- orthorhombic CuNi6B2 [Immm]: r2SCAN meta-GGA Re εr at 633 nm wavelength -8.7, imaginary permittivity ε″ at 633 nm 22
- tetragonal AgPt4Pd [P4/mmm]: r2SCAN meta-GGA Re εr at 633 nm wavelength -20, imaginary permittivity ε″ at 633 nm 20
- cubic AlRhRuTa [F-43m]: r2SCAN meta-GGA Re εr at 633 nm wavelength 19, imaginary permittivity ε″ at 633 nm 15
- cubic PtFe7N2 [Fm-3m]: r2SCAN meta-GGA Re εr at 633 nm wavelength 4.9, imaginary permittivity ε″ at 633 nm 20
- WPd2Ag [P4/mmm]: r2SCAN meta-GGA Re εr at 633 nm wavelength -6.0, imaginary permittivity ε″ at 633 nm 20
- tetragonal Zn2Pd5MgCa2 [P4/mbm]: r2SCAN meta-GGA Re εr at 633 nm wavelength -8.7, imaginary permittivity ε″ at 633 nm 12
- hexagonal Sc2AsTe [P63/mmc]: r2SCAN meta-GGA Re εr at 633 nm wavelength 5.2, imaginary permittivity ε″ at 633 nm 10
- tetragonal GaRu2Mg2 [P4/mbm]: r2SCAN meta-GGA Re εr at 633 nm wavelength -0.61, imaginary permittivity ε″ at 633 nm 20
- monoclinic Y6Ge2SiTe3 [C2/m]: r2SCAN+rVV10 Re εr at 633 nm wavelength 6.0, imaginary permittivity ε″ at 633 nm 11
- hexagonal Zn3RuSc2 [P63/mmc]: r2SCAN meta-GGA Re εr at 633 nm wavelength -1.2, imaginary permittivity ε″ at 633 nm 22
- YPd3Au4 [I4/mmm]: r2SCAN meta-GGA Re εr at 633 nm wavelength 0.51, imaginary permittivity ε″ at 633 nm 18
- tetragonal Al3ZnCu4La2 [P-4m2]: r2SCAN meta-GGA Re εr at 633 nm wavelength -6.4, imaginary permittivity ε″ at 633 nm 11